Simulation summary

a-In–Ga–Zn–O with cation ratio In:Ga:Zn = 1:3:6, O atom (bonded to 1 In, 1 Ga and 1 Zn; 3.93 Å from the defect) at interstitial H (charge -1; as a hydroxyl; nearest metals Zn at 2.4 Å, Zn at 2.4 Å, Zn at 2.6 Å, Ga at 2.7 Å and Ga at 2.8 Å) by DFT-r2SCAN (remark: such values missed their lab check; a learned potential made the glass; metals trap two of the electrons, and in HSE06 such forms are almost never as stable as charge +1; includes a lasting rearrangement of the glass) → oxygen-17 quadrupolar coupling C_Q 5.22 MHz, asymmetry ηQ of the quadrupole coupling tensor 0.41
low-density non-crystalline InGaZnO4 (mass density 5.53 g/cm³), O atom (bonded to 4 In; 3.26 Å from the defect) at an O vacancy holding two H (charge +2; as one H on metal and a hydroxyl; the missing O was bonded to 2 In and 1 Zn; nearest metals In at 2.1 Å, In at 2.1 Å, Zn at 2.6 Å, Zn at 3.6 Å and Zn at 3.6 Å) by HSE06 on r2SCAN geometries (remark: such values missed their lab check; a learned potential made the glass) → oxygen-17 quadrupolar coupling C_Q 2.76 MHz
a-In–Ga–Zn–O with cation ratio In:Ga:Zn = 3:1:1, O atom (bonded to 3 In and 1 Zn; 3.53 Å from the defect) at an O vacancy (charge 0; the missing O was bonded to 3 In and 1 Ga; nearest metals In at 2.1 Å, In at 2.1 Å, Ga at 2.2 Å, In at 2.4 Å and In at 2.6 Å) by DFT-r2SCAN (remark: such values missed their lab check; a learned potential made the glass; it may ionize in a larger cell) → oxygen-17 quadrupolar coupling C_Q 2.53 MHz, asymmetry ηQ of the quadrupole coupling tensor 0.73
amorphous In-Ga-Zn oxide (In:Ga:Zn = 1:2:1), O atom (bonded to 1 In, 1 Ga and 2 Zn at 1.95 to 2.10 Å), defect-free, quenched sample 2 by LAK on r2SCAN geometries (remark: such values missed their lab check; a learned potential made the glass) → oxygen-17 quadrupolar coupling C_Q 3.74 MHz
a-In–Ga–Zn–O with cation ratio In:Ga:Zn = 1:1:2, O atom (bonded to 2 In and 2 Zn; 3.00 Å from the defect) at an O vacancy (charge +2; the missing O was bonded to 2 In and 2 Zn; nearest metals Zn at 2.1 Å, In at 2.1 Å, In at 2.5 Å, Zn at 2.7 Å and Zn at 3.3 Å) by HSE06 on r2SCAN geometries (remark: such values missed their lab check; a learned potential made the glass) → oxygen-17 quadrupolar coupling C_Q -1.84 MHz
a-In–Ga–Zn–O with cation ratio In:Ga:Zn = 4:2:3, O atom (bonded to 1 In, 1 Ga and 1 Zn; 3.18 Å from the defect) at an O vacancy holding one H (charge +1; as H on metal; the missing O was bonded to 1 In, 1 Ga and 2 Zn; nearest metals Zn at 1.9 Å, Zn at 2.0 Å, Ga at 2.9 Å, Ga at 3.0 Å and In at 3.7 Å) by LAK on r2SCAN geometries (remark: such values missed their lab check; a learned potential made the glass; includes a lasting rearrangement of the glass) → oxygen-17 quadrupolar coupling C_Q 5.52 MHz
a-In–Ga–Zn–O with cation ratio In:Ga:Zn = 10:1:1, O atom (bonded to 2 In and 1 Zn; 3.31 Å from the defect) at an O vacancy holding two H (charge +2; as one H on metal and a hydroxyl; the missing O was bonded to 3 In and 1 Zn; nearest metals In at 1.9 Å, In at 2.3 Å, Zn at 2.6 Å, In at 2.8 Å and In at 3.4 Å) by DFT-r2SCAN (remark: such values missed their lab check; a learned potential made the glass) → oxygen-17 quadrupolar coupling C_Q 4.33 MHz, asymmetry ηQ of the quadrupole coupling tensor 0.56
amorphous In-Ga-Zn oxide (In:Ga:Zn = 3:1:2), O atom (neighbours In at 2.03 Å (which has 5 O), Ga at 2.08 Å (4 O), In at 2.14 Å (6 O), In at 2.19 Å (6 O); H at 2.29 Å; 2.29 Å from the defect) at interstitial H (charge -1; as H on metal; nearest metals Ga at 1.8 Å, In at 1.8 Å, Zn at 2.9 Å, In at 3.0 Å and In at 3.3 Å) by HSE06 on r2SCAN geometries (remark: such values missed their lab check; a learned potential made the glass; usually not the lowest form at this charge) → oxygen-17 quadrupolar coupling C_Q -2.72 MHz, asymmetry ηQ of the quadrupole coupling tensor 0.45
amorphous In-Ga-Zn oxide (In:Ga:Zn = 4:1:1), O atom (bonded to 2 In and 1 Zn; 3.13 Å from the defect) at an O vacancy holding one H (charge -1; as H on metal; the missing O was bonded to 3 In and 1 Zn; nearest metals Ga at 1.7 Å, In at 1.7 Å, In at 2.5 Å, In at 2.9 Å and Zn at 3.2 Å) by DFT-r2SCAN (remark: such values missed their lab check; a learned potential made the glass; metals trap two of the electrons, and in HSE06 such forms are almost never as stable as charge +1) → oxygen-17 quadrupolar coupling C_Q 5.09 MHz, asymmetry ηQ of the quadrupole coupling tensor 0.31
amorphous In-Zn oxide (In:Zn = 5:1), O atom (bonded to 3 In; 2.83 Å from the defect) at an O vacancy (charge 0; the missing O was bonded to 3 In and 1 Zn; nearest metals In at 1.8 Å, Zn at 2.4 Å, In at 2.6 Å, In at 2.7 Å and In at 3.0 Å) by HSE06 on r2SCAN geometries (remark: such values missed their lab check; a learned potential made the glass; it may ionize in a larger cell) → oxygen-17 quadrupolar coupling C_Q 5.23 MHz
amorphous ternary oxide containing indium and gallium in a mole ratio of 3 to 1, O atom (bonded to 4 In at 2.13 to 2.18 Å), defect-free, quenched sample 1 by HSE06 on r2SCAN geometries (remark: such values missed their lab check; a learned potential made the glass; the sign means little, as η is near 1) → oxygen-17 quadrupolar coupling C_Q -2.17 MHz
amorphous ternary oxide containing indium and zinc in a mole ratio of 1 to 2, O atom (bonded to 1 In and 3 Zn; 3.22 Å from the defect) at interstitial H (charge -1; as a hydroxyl; nearest metals Zn at 2.5 Å, Zn at 2.5 Å, In at 2.5 Å, Zn at 2.6 Å and Zn at 2.8 Å) by HSE06 on r2SCAN geometries (remark: such values missed their lab check; a learned potential made the glass; metals trap two of the electrons, and in HSE06 such forms are almost never as stable as charge +1) → oxygen-17 quadrupolar coupling C_Q -1.76 MHz
a-In–Ga–Zn–O with cation ratio In:Ga:Zn = 2:1:1, O atom (bonded to 1 In and 2 Ga; to 1 In, 2 Ga and 1 Zn without the defect; 2.02 Å from the defect) at an O vacancy (charge +2; the missing O was bonded to 2 In, 1 Ga and 1 Zn; nearest metals Zn at 2.2 Å, Ga at 2.4 Å, In at 2.4 Å, In at 2.6 Å and Zn at 3.5 Å) by HSE06 on r2SCAN geometries (remark: such values missed their lab check; a learned potential made the glass) → oxygen-17 quadrupolar coupling C_Q 5.20 MHz
Ga2O3 in the amorphous phase, O atom (bonded to 4 Ga; to 3 Ga without the defect; 2.70 Å from the defect) at an O vacancy (charge 0; the missing O was bonded to 3 Ga; nearest metals Ga at 1.2 Å, Ga at 1.9 Å, Ga at 2.5 Å, Ga at 3.3 Å and Ga at 3.4 Å) by DFT-r2SCAN (remark: such values missed their lab check; a learned potential made the glass; includes a lasting rearrangement of the glass) → oxygen-17 quadrupolar coupling C_Q -3.03 MHz, asymmetry ηQ of the quadrupole coupling tensor 0.85
a-In–Ga–Zn–O with cation ratio In:Ga:Zn = 2:2:1, O atom (bonded to 1 In, 2 Ga and 1 Zn; 2.34 Å from the defect) at interstitial H (charge -1; as H on metal; nearest metals Ga at 1.7 Å, Zn at 1.8 Å, Zn at 2.7 Å, Ga at 3.0 Å and Ga at 3.1 Å) by LAK on r2SCAN geometries (remark: such values missed their lab check; a learned potential made the glass; usually not the lowest form at this charge) → oxygen-17 quadrupolar coupling C_Q -1.94 MHz
a-In–Ga–Zn–O with cation ratio In:Ga:Zn = 5:1:3, O atom (bonded to 3 In; 2.90 Å from the defect) at interstitial H (charge +1; as a hydroxyl; nearest metals Zn at 2.4 Å, In at 2.7 Å, In at 2.9 Å, In at 2.9 Å and In at 2.9 Å) by LAK on r2SCAN geometries (remark: such values missed their lab check; a learned potential made the glass; includes a lasting rearrangement of the glass) → oxygen-17 quadrupolar coupling C_Q 5.22 MHz